Calculated properties

Compound, Space group, Theory, Calculated energy gap [eV]
Na3PaGe2Te6, #12, HSE06, 1.63
AlNpF6, #225, HSE06, 3.70
CsBeCrSe3, #63, HSE06, 1.70
Co2Ta9S6, #189, r2SCAN, 0.00
Zr2PtGe2, #127, HSE06, 0.00
C13H19AlCl2N2, #15, HSE06, 4.66
CsNpPo2, #194, HSE06, 1.62
Ba4GeAs4, #218, HSE06, 1.47
Fe2Pd5Cu, #139, r2SCAN, 0.00
NaGa2PaCl8, #10, HSE06, 1.85
NaGaSeS, #24, r2SCAN+rVV10, 2.79
AmZn3As3, #194, HSE06, 0.00
AgOsCl5, #15, HSE06, 1.80
Fr2UTe4, #139, HSE06, 0.00
Ag3FeF7, #65, r2SCAN+U, 0.00
Ag2GaBS4, #82, HSE06, 2.82
Ti3MnCo2, #123, r2SCAN, 0.00
CaHf3N4, #194, HSE06, 0.00
BaPb2GeCl8, #10, HSE06, 4.25
NaAg2MnBr6, #146, HSE06, 0.00
TlCuIrBr6, #5, HSE06, 1.22
Ni5B2, C2/c, r2SCAN, 0.00
HfNiAs, #187, r2SCAN, 0.00
Ba3SrYb2Re2O12, Cm, r2SCAN, 0.00